DFT results

At the DFT-HSE06 level, substitutional nickel on the germanium site (Ni_Ge) in rutile GeO2 (charge -2, spin 1, about D2h symmetry, nucleus: Ge with 6 O at 1.80 to 1.93 Å, 3.43 Å from the atom with the most spin, mean of 4 alike) shows a quadrupole coupling eQVzz/h of ⁷³Ge of 34.2 MHz, a field-gradient asymmetry η of 0.58, a net spin on the atom (in its Voronoi cell) of 0.002 electrons, a net s spin on the atom (in its PAW sphere) of 0.001 electrons and a net p spin on the atom (in its PAW sphere) of 0.001 electrons.